[PBE] SrFe2As2 (space group I4/mmm), (101) surface, 3.8 Å film (remark: doubtful): surface formation energy = 1.10 J m⁻²
[PBE] indium gallium phosphide (InGaP2) (space group P3m1, no. 156), (11-20) facet, 4.0 Å film: electron affinity χ = 3.73 eV
[PBE] Ag2TaSbO6 (space group R-3, no. 148): ΔE_f = -1.46 eV atom⁻¹
[PBE] Si2GeSn (space group P3m1, no. 156) (remark: doubtful): electronic density of states near the Fermi level (within about 0.4 eV) = 0.087 states/eV per atom
[PBEsol] Ba3Ge2 (space group P43212), (100) surface, 6.2 Å film: mean nearest-neighbour distance = 3.024 angstrom, extent of the slab's atomic coordinates along the surface normal = 4.061 angstrom, minimum nearest-neighbour distance = 2.621 angstrom
[r2SCAN] cubic boron monoarsenide, neutral vacancy on the As sublattice, 54-atom cell, B-rich: defect formation energy = 5.45 eV
[PBE] ZnSiSb2 (space group R3m), (11-20) surface, 6.4 Å film: electronic density of states near the Fermi level (within about 0.2 eV) = 0.561 states/eV per atom
[PBEsol] titanium aluminum nitride (Ti3AlN4) (space group P-43m, no. 215), neutral Ti on the Al site, 32-atom cell, from the pure elements: defect formation energy = -1.58 eV
[PBE] Li2O (space group Fm-3m), (111) surface, 16.0 Å film: electron affinity χ = 0.98 eV
[PBE] zinc-blende FeN (space group F-43m), (110) surface, 9.0 Å film (remark: doubtful): work function φ = 5.04 eV
[PBE] MoSiC2 (space group P63mc), neutral H interstitial, 32-atom cell: largest atomic shift in the host crystal = 0.054 angstrom
[r2SCAN] Ta (space group Im-3m): electronic density of states near the Fermi level (within about 0.2 eV) = 1.233 states/eV per atom, average Fermi velocity = 6.312 10⁵ m/s